At the r2SCAN+U ΔSCF level, Sr5(PO4)3Cl (space group P63/m) shows a Eu(II) luminescence Stokes shift of 0.28 eV.